Computed values

Si-terminated ZrSi2(021) with subsurface interstitial P, axis convention c < a < b, Γ_P = 1.6 nm⁻², preferred site 0–2.58 Å deep | rev-vdW-DF2 (remark: a whole plane shifted sideways, so it may depend on the slab's size; metastable, as a structure with a displaced host atom lies over 1 eV lower) | height of P above the clean surface's top atoms: -2.75 Å | distance from P to the nearest Si: 2.28 Å | distance from P to the nearest Zr: 2.48 Å | Bader charge of P: -1.47 e